Simulation summary

- θ_O = 0.5 ML on Mo(110), threefold hollow sites, (2×1), band of the symmetric N-H stretch of weakly hydrogen-bonded NH2 bonded to two Mo (one mode per cell) at the reacting site after the step NH3 → NH2* + H* (NH3 dissociates at a bond to H), 1.1 nm² per periodic cell: DFT (PBEsol) (remark: such values missed their lab check in r2SCAN+rVV10; the product may have lower forms) harmonic vibrational wavenumber ν̃ 3281 cm-1
- amorphous In-Ga oxide (In:Ga = 1:5), O atom (bonded to 2 In and 2 Ga; 3.97 Å from the defect) at an O vacancy (charge +2; the missing O was bonded to 1 In and 2 Ga; nearest metals Ga at 1.7 Å, Ga at 2.3 Å, In at 2.5 Å, Ga at 3.0 Å and Ga at 3.2 Å): HSE06 on r2SCAN geometries (remark: such values missed their lab check; a learned potential made the glass; the sign means little, as η is near 1) ¹⁷O C_Q 2.11 MHz
- cobalt (Fm-3m), P interstitial, ferromagnetic state, in equilibrium with P2 at 1 bar, provided no compound precipitates: r2SCAN on rescaled RPBE geometries (remark: not checked against measurements; this functional tends to overestimate metals' moments) log10 of the phosphorus solubility (atoms per host atom) at 100 °C -28.2, log10 of the phosphorus solubility (atoms per host atom) at 400 °C -17.5, log10 of the phosphorus solubility (atoms per host atom) at 800 °C -12.4
- gallium nitride, pair made of a Ga vacancy and S incorporated on the N sublattice, charge 0, spin 1, about C1 symmetry, nucleus: Ga with 4 N at 1.92 to 1.95 Å, 1.93 Å from the atom with the most spin: DD-PBE0 on HSE06 geometries CQ(⁶⁹Ga) 12.1 MHz, spin density integrated over the atom's Voronoi cell -0.003 electrons
- germanium, Cr interstitial, at the measured lattice, charge +1, spin 5/2, about Td symmetry, nucleus: Ge with 4 Ge at 2.45 Å, 6.19 Å from the atom with the most spin, mean of 12 alike: PBEsol on HSE06 geometries spin density integrated over the atom's Voronoi cell 0.005 electrons
- HF2⁻-mediated Si–N bond breaking in the Si(NH2)2(OH)-NHSiH3 cluster model of silicon nitride in water, no further explicit waters, etchant at 1 mol/L, associative path: r2SCAN-D4/SMD//B3LYP-D4 (remark: this method missed its lab check; in ωB97M-V/SMD it lies below a neighboring minimum, so is no barrier from that side; with so few waters the separated reactants lie too high, so the etchant seems too reactive) G(TS3, Si-N breaking) − ΣG(isolated reactants) at 25 °C 11.4 kJ mol⁻¹
- pre-reactive complex for the protonolysis reaction GaF3 + PH3 → Ga(PH2)F2 + HF in the gas phase, 2S+1 = 1: ωB97M-V//ωB97X-D3(BJ) (remark: not checked against measurements) 298 K enthalpy referenced to the isolated reactants -83.8 kJ mol⁻¹
- the reaction HCOOH* → CHOH* + O* on Ru(0001) precovered with 1.9 (Cp) per nm², 1.59 nm² cell: RPBE//rev-vdW-DF2 (remark: the clean surface's cell may differ in width) coverage-induced shift of the transition-state energy from its clean-surface value, both relative to the gas phase 0.34 eV
- Si(111), with one OH on each top Si atom, band of the bend of OH bonded to Hf and Si (2 modes per cell) at the reacting site after the step O-H* + HfCl4 → O-HfCl3* + HCl, 1.2 nm² cell: rev-vdW-DF2 (remark: not checked against measurements; an idealized termination; the product may have lower forms) IIR per cell (E ⊥ surface) 130 km/mol
- GeSe in non-crystalline form, reaction Ge-Se + CH3OH → Ge-OCH3 + H-Se of one molecule with one Ge-Se bond, at one 2.41 Å bond picked for a low transition state and for a low product, with the attacked Ge bonded to 1 Se and 3 Ge, and the leaving Se to 2 Ge at an angle of 113° to the bond: r2SCAN+rVV10 (remark: a learned potential made the glass; the attacked bond doesn't fully break) ZPE(TS) − ZPE(free gas) − ZPE(empty glass) -0.12 eV, zero-point contribution to the energy of reaction (referenced to the isolated molecule and pristine glass) -0.08 eV
- aluminum antimonide, Pt interstitial, optimal growth conditions for doping, Pt at -1.91 eV on a chemical-potential scale where the pure element is 0: r2SCAN+rVV10 with HSE06 band edges (remark: a lower state may be missing; the defect may not keep this charge in a larger cell; not checked against measurements) charge-state +3 formation energy (EF at the VB maximum) 3.27 eV, charge-state +2 formation energy (EF at the VB maximum) 2.74 eV, charge-state +1 formation energy (EF at the VB maximum) 2.56 eV
- gaseous SiMe(CF3), name: methyl(trifluoromethyl)silicon: binary-encounter-Bethe (BEB) theory on Hartree-Fock orbitals with an ωB97M-V threshold (remark: this method missed its lab check) total electron-impact ionization cross section at the peak 9.95 Å²